DFT results

- Al2Rh5Si in Pbam, No. 55: r²SCAN shear modulus 111 GPa, Young's modulus 288 GPa, Poisson ratio 0.29, density 9.34 g/cm³, hydrostatic bulk modulus 232 GPa, universal anisotropy index 0.07
- AgAu2Ba in R-3m, No. 166: r²SCAN shear modulus 21.3 GPa, Young's modulus 56.7 GPa, Poisson ratio 0.33, density 10 g/cm³, hydrostatic bulk modulus 53.8 GPa, universal anisotropy index 1.1